First-principles data

r2SCAN+rVV10 run on silicon (100)-(2×1) with a single hydrogen on each dimer atom, etch step (*Si)2SiF2 + H2O(g) → (*Si)SiF2(OH) + *SiH (H2O breaking the Si-Si back bond; once the site has reacted with 1 HF), 1.18 nm² slab cell finished: ZPE correction to the activation energy from the adsorbed state = -0.03 eV, zero-point correction to the apparent activation barrier, measured from the separated reactants = 0.03 eV, zero-point vibrational energy correction to the adsorption energy before reaction = 0.06 eV, zero-point energy correction to the reaction energy, from separated reactants to product = 0.02 eV
r2SCAN+rVV10 run on amorphous SiO₂ surface with 4.1 OH nm⁻², etch step (*O)3Si(OH) + HF(g) + HF(g) → (*O)2SiF(OH) + *OH + HF(g) (HF breaking the Si-O back bond, with a second HF as the proton's relay), one Si at the site coordinated before the step to O at 1.60, 1.63, 1.64 and 1.64 Å, 1.45 nm² simulation cell (remark: one patch of a glass that a learned potential made; one site of one small amorphous model; the surface is metastable, as it has a lower form) finished: ZPE correction to the activation energy from the adsorbed state = -0.04 eV, zero-point correction to the apparent activation barrier, measured from the separated reactants = 0.12 eV, zero-point energy correction to the co-adsorption energy of the reactant pair before reaction = 0.16 eV, ΔZPE of reaction (separated reactants → separated products) = 0.11 eV